When SnSi9 (space group R3m) (on the lattice of GeSi9) is calculated with SCAN, the density of states within about 0.2 eV of the Fermi level is 0.065 states/eV per atom.

When MnCoFe6 (space group Pmm2) (under an applied pressure of 16 GPa) is calculated with DFT-PBEsol, the density of states within about 0.2 eV of the Fermi level is 1.115 states/eV per atom.

We ran DFT-r2SCAN on Y2GaSn2As (space group Amm2) and found that its density of states within about 0.2 eV of the Fermi level is 0.378 states/eV per atom.

We ran optB86b-vdW on TaSi4C3Ge2 (space group P3m1) and found that its density of states within about 0.2 eV of the Fermi level is 0.300 states/eV per atom.